Simulation summary

wurtzite AlN (P63mc), Be-Hf pair (Be_Al–Hf_Al), charge 0, atom: Be with 4 N at 1.79 to 1.91 Å, part of the defect
functional: PBEsol ΔSCF on r2SCAN geometries
remark: such values missed their lab check, which had only other elements
core-level Be 1s binding-energy shift (relative to Be on Al's site at charge -1): 0.61 eV

4H-SiC (P63mc), Be on Si's site next to P on Si's site, 4H polytype, charge -1, on the Si site with 4 C at 1.88 to 1.89 Å and the Si site with 4 C at 1.89 to 1.90 Å, atom: Be with 4 C at 1.87 to 1.97 Å, part of the defect
functional: HSE06 ΔSCF on r2SCAN geometries
remark: such values missed their lab check, which had only other elements
core-level Be 1s binding-energy shift (relative to Be on Si's site at charge -2): 0.49 eV

zinc-blende InP (F-43m), Be-vacancy pair (Be_In–Va_P), charge 0, atom: Be with 3 P at 2.14 Å, part of the defect
functional: HSE06 ΔSCF on r2SCAN geometries
remark: such values missed their lab check, which had only other elements; one k-point can split like atoms by about 0.3 eV
core-level Be 1s binding-energy shift (relative to Be on In's site at charge -1): 0.62 eV